AuAlS2 (No. 166) was studied in hybrid DFT (HSE06), where its calculated minimum direct energy gap equals 3.043 eV.
Within PET-OMat-S (machine-learned potential), MgBeCd2Te4 (No. 8) is found to have a VRH shear modulus G of 15.84 GPa, a Young's modulus (Voigt–Reuss–Hill average) of 41.73 GPa, an isotropic Poisson ratio (VRH) of 0.317, a polycrystalline P-wave velocity of 3.453 km/s, a polycrystalline transverse sound velocity of 1.786 km/s and a Debye temperature (elastic) of 187.2 K.
Within r²SCAN+rVV10, the (11-20) surface of TlMnSbI6 (P312) (7.5 Å film) is found to have a magnetic moment per atom of 0.6 μB per atom.
Within r²SCAN+D3(BJ), an ultrathin sheet of C3NH5Br (No. 2) (1L) is found to have a CBM depth below vacuum of 2.9 eV.
Within r²SCAN+D3(BJ), ScSbO4 (No. 14) is found to have an electron effective mass of 0.48 m₀.
Within HSEsol, Mg2Zn3STe4 (No. 160) is found to have a calculated energy band gap of 2.0 eV.
Within hybrid DFT (HSE06), Ba-site K (K_Ba) in Ba2Mg17 (No. 166) (site fraction 1/4) is found to have a substitution energy E_sub of 1.4 eV.
The (001) surface of CuIn4 (No. 125) (5.8 Å slab) was studied in DFT (PBEsol), where its γ_surf equals 0.5 J/m^2.
Within TASK, O-site P (P_O) (site 2 of 3) in LaBiAl2O6 (No. 44) (dopant: P, 16.7%) (remark: doubtful) is found to have a cell spin magnetic moment of 0.028 Bohr magnetons and a max. atomic spin moment m_s of 0.009 Bohr magnetons.
Within hybrid DFT (HSE06), Li-site Pb (Pb_Li) (site 1 of 2) in Li2ZnSnSe4 (No. 7) (site fraction 1/8) is found to have a calculated largest energy gap near the Fermi level of 1.251 eV, a calculated energy separation between the highest filled and lowest empty states of 0.518 eV, a cell spin magnetic moment of 1 Bohr magnetons and a max. atomic spin moment m_s of 0.168 Bohr magnetons. Measurements on undoped Li2ZnSnSe4 (monoclinic, Pc) find a band gap of 2.0 eV.
Within TASK, neutral F in an interstitial position (F_i) in Hf4TaSe5Te5 (No. 156) (45-atom simulation cell) (remark: doubtful: the cells may differ in a second way, such as a distortion that only some of them made, so their differences needn't come from the stated change) is found to have a mean density of states in a window of roughly ±0.4 eV centred on E_F of 0.150 states/eV per atom.
The (100) surface of LaOsGe3 (No. 107) (8.8 Å slab) was studied in hybrid DFT (HSE06), where its calculated energy band gap equals 0.0 eV.